PW91 run on silver orthovanadate (Ag3VO4) (C2/c) finished: average electron effective mass = 1.34 m0
GGA-PBE run on InGa2P2As (Imm2) finished: average electron effective mass = 0.04 m0
r²SCAN run on YLu3O6 (Cm) finished: average electron effective mass = 0.45 m0
DFT-LDA run on ordered Sn0.5Ge0.5S2 (P2/m) finished: average electron effective mass = 0.49 m0
DFT-LDA run on GaAl4P4As (R3m) finished: average electron effective mass = 0.33 m0
GGA-PBE run on lithium indium oxide (LiInO2) (R-3m) finished: average electron effective mass = 0.33 m0
GGA-PBE run on In2GaP2As (Cm) (remark: doubtful: the gap is so narrow that the bands may be inverted) finished: average electron effective mass = 0.02 m0
GGA-PBE run on CaTe2 (Pa-3) finished: average electron effective mass = 1.03 m0